DFT results

At the LAK on r2SCAN geometries level, an In atom (bonded to 5 O; 3.60 Å from the defect) at an O vacancy holding one H (charge +1; as H on metal; the missing O was bonded to 1 Ga and 3 Zn; nearest metals Zn at 2.0 Å, Zn at 2.2 Å, Ga at 2.3 Å, Zn at 2.7 Å and Zn at 3.3 Å) in amorphous indium gallium zinc oxide with an atomic ratio of In:Ga:Zn = 2:1:2 (remark: such values missed their lab check, which had only other elements; a learned potential made the glass) shows a C_Q(¹¹⁵In) of -231 MHz.

At the r2SCAN on HSE06 geometries level, a F-for-O substitution next to an Y-for-Hf substitution in baddeleyite-type HfO₂ (charge +1, spin 1/2, on the O site with 3 Hf at a mean 2.08 Å, about C1 symmetry, nucleus: O with 2 Hf at 2.13 to 2.15 Å and 1 Y at 2.40 Å, with the most spin) (remark: in a test radical the isotropic part was over 25% off the all-electron value) shows an isotropic hyperfine parameter a for ¹⁷O of -76.6 MHz and an A_dip(¹⁷O) (A∥ = A_iso + 2A_dip) of -93.4 MHz.

According to PBE0-D3(BJ)/SMD//B3LYP-D4 with 12 explicit outer waters, [Ti(OH)₄(H₂O)₂](aq) + NH₃(aq) = [Ti(NH₃)(OH)₄(H₂O)](aq) + H₂O (remark: not checked against measurements, and ωB97M-V/SMD's mean absolute error on binding constants is 2.5 log units; a structure keeps a stray imaginary mode) has a log K at 25 °C of 4.6.

According to r2SCAN+rVV10//rev-vdW-DF2, the reaction (Cp)* → cyclo[CCHCHCHCH]* + H* on Ni-terminated δ-Ni2Si(100) (axes b < a < c) precovered with 15.3 Si per nm² (1.05 nm² of surface per periodic cell) (remark: the same calculation in rev-vdW-DF2 missed its lab check on clean surfaces' barriers; the surface itself rearranges; the barrier may be too high, as the path starts above the reactants' lowest state) has an activation energy (E_a) relative to the adsorbed reactant state of 1.39 eV.

According to transition-state theory on r2SCAN+rVV10, an isolated Co adatom on Pt(111) covered with 0.25 ML of N (remark: not checked against measurements; a lower route may have been missed; the added element's arrangement is assumed; the prefactor is assumed, and may be tenfold off) has a hopping rate per path in the easiest direction at 25 °C of 900 s⁻¹, a hopping rate per path in the easiest direction at 100 °C of 110000 s⁻¹, a hopping rate per path in the easiest direction at 250 °C of 2.7e+07 s⁻¹ and a hopping rate per path in the easiest direction at 400 °C of 6.2e+08 s⁻¹.

According to RPBE ΔSCF on r2SCAN+rVV10 geometries, a surface Mo atom (bonded to 10 Mo, and to F of the adsorbate; 0.1 Å above the adsorbate-free surface's top heavy atom) beside reacted SiMe3F (split into C2H6FSi (on Mo) and CH3 (on Mo)) on clean Mo(110) surface (surface coverage 0.89 nm⁻²) (remark: its lab check passed, but had no case like this; other products may be lower) has a binding energy of the Mo 3d5/2 photoemission line (zero at the Fermi level, calibrated using one measured line) of 227.84 eV and a Mo 3d5/2 CLS relative to the substrate component of -0.06 eV.

At the r2SCAN+rVV10 level, CH4 adsorbed on bare Ge(111), with adatoms and rest atoms (2×2) (coverage 0.60 per nm², intact) (remark: this method missed its lab check) shows an adsorption energy (negative if bound) of -0.18 eV.

At the r²SCAN level, an O atom (bonded to 4 Zn at 1.92 to 2.06 Å) in amorphous indium gallium zinc oxide with an atomic ratio of In:Ga:Zn = 1:1:2 (defect-free, melt-quenched sample 8) (remark: such values missed their lab check; a learned potential made the glass) shows a C_Q(¹⁷O) of -2.47 MHz and an electric field gradient asymmetry parameter of 0.80.